Simulation summary

According to harmonic transition-state theory on rev-vdW-DF2, the reaction HCOOH* → HCOO* + H* on Mo(321) precovered with 3.0 (CH3)3CN per nm² (1.67 nm² cell) (remark: this method missed its lab check on clean surfaces' barriers; the layer rearranges into a higher form than its reference, and a lower one may exist; the layer has a lower arrangement that the search missed; counts from the reactant's rearranged layer; the search may have missed a lower arrangement of the layer) has a log10 of the backward rate constant in site⁻¹ s⁻¹ at 300 °C and unit coverages of -5.0. At the r2SCAN level, monoclinic (P21/c) Hf0.5Zr0.5O2 with La on 6.25% of the cation sites, Gd on 6.25% of the cation sites and compensating vacancies on 3.12% of the O sites (stress-free, one quasi-random Hf14Zr14La2Gd2O62 cell) (remark: not checked against measurements) shows a minimum pseudocubic lattice parameter of 5.178 Å, an intermediate pseudocubic lattice parameter of 5.252 Å and a largest of the three pseudocubic cell lengths of 5.341 Å.